First-principles data

At the LAK on r2SCAN geometries level, an O atom (bonded to 2 In and 1 Zn; 3.05 Å from the defect) at interstitial H (charge -1; as H on metal; nearest metals Ga at 1.6 Å, Ga at 2.3 Å, In at 2.5 Å, Ga at 3.0 Å and Ga at 3.2 Å) in amorphous InGaZnO4 generated with a cooling rate of 270 K/ps (remark: such values missed their lab check; a learned potential made the glass; usually not the lowest form at this charge) shows a ¹⁷O QCC (C_Q) of 5.53 MHz.